DFT results

Calculations on the band of the Si-O stretch of OH bonded to Si (mixed with the bend of OH bonded to Si; motion of the slab's own bonds; the lower in wavenumber of 2 such; 2 modes per cell) at the reacting site before the step O-SiMe3* + SiH2Cl2 → O-SiH2Cl* + SiMe3Cl (earlier: SiMe3(NMe2) binds at O-H and loses NMe2 as HNMe2) on α-cristobalite SiO2(101) with 4.9 single silanols per nm² (1.6 nm² cell) with GGA-PBEsol (remark: not checked against measurements) yield an infrared intensity (per cell, field normal to the surface) of 160 km/mol.